## Al1 Co2 Pb2 [#164]
r²SCAN results
enthalpy of formation: 0.2 eV/atom

## Cd4 Hg2 Se1 Te5 [#8]
r²SCAN results
enthalpy of formation: -0.5 eV/atom

## Pt1 Se6 Ti1 V1 [#8]
rev-vdW-DF2 results
enthalpy of formation: -0.7 eV/atom

## Cu1 S2 Y1 [#62]
SevenNet-l3i5 (machine-learned potential) results
enthalpy of formation: -1.4 eV/atom

## Ba2 O6 Ta1 Ti1 [#123]
MS-PBEl results
enthalpy of formation: -3.0 eV/atom

## Hg1 S2 Se1 Zn2 [#160]
vdW-DF-cx results
remark: doubtful: it includes the strain energy of another functional's geometry
enthalpy of formation: -0.7 eV/atom

## Ge1 O3 Sn1 [#221]
RPA@r2SCAN results
enthalpy of formation: -1.1 eV/atom

## Fe3 Pd1 [#71]
GGA-PBEsol results
enthalpy of formation: 0.1 eV/atom

## cubic Laves phase PuPt<sub>2</sub>
GGA-PBEsol results
enthalpy of formation: -0.9 eV/atom
observed: formation enthalpy -0.656 eV/atom (298 K, Knudsen effusion mass spectrometry)

## YTiPt6 [P4/mmm]
GGA-PBEsol results
enthalpy of formation: -1.0 eV/atom

## Cu1 Ge1 P3 Si1 [#8], Cm order with 57% unlike pairs
PET-MAD-S 1.6 (machine-learned potential) results
enthalpy of formation: -0.2 eV/atom

## Ge1 S1 Sr3 [#221]
r²SCAN results
enthalpy of formation: -1.1 eV/atom

## HfIr6Ge6 [P6/mmm]
MS0 results
remark: doubtful: it includes the strain energy of another functional's geometry
enthalpy of formation: -0.3 eV/atom

## Ba2 Hf1 Mo1 O6 [#225]
rMS-RPBEl results
remark: doubtful: a missing or small moment may come from starting with too little spin, or none
enthalpy of formation: -2.7 eV/atom

## Ba1 La5 S8 [#82]
WC results
remark: doubtful: it includes the strain energy of another functional's geometry
enthalpy of formation: -2.3 eV/atom

## Hf1 N4 Ti1 Zr2 [#69]
r²SCAN results
enthalpy of formation: -1.9 eV/atom

## C3 Sn2 Zr5 [#166]
GGA-PBEsol results
enthalpy of formation: -0.9 eV/atom

## Al1 Cd2 O4 [#139]
SevenNet-l3i5 (machine-learned potential) results
enthalpy of formation: -1.4 eV/atom

## C3 Y2 Zr1 [#164]
RPA@r2SCAN results
enthalpy of formation: -0.4 eV/atom

## Bi1 O5 Sc3 Se1 [#11]
r²SCAN results
enthalpy of formation: -2.9 eV/atom

## Fe1 Ni6 Sb1 [#123]
r²SCAN results
remark: doubtful: it includes the strain energy of another functional's geometry
enthalpy of formation: -0.1 eV/atom

## SrCaAs4 [C2/m]
PET-MAD-S 1.6 (machine-learned potential) results
enthalpy of formation: -0.7 eV/atom

## IrCo7 [Fm-3m]
r²SCAN results
enthalpy of formation: 0.0 eV/atom

## rhombohedral Al4C3 [R-3m]
HSE results
remark: doubtful: it includes the strain energy of another functional's geometry
enthalpy of formation: -0.2 eV/atom
observed: formation enthalpy -215.8 kJ/mol, or -0.3195 eV/atom (298 K)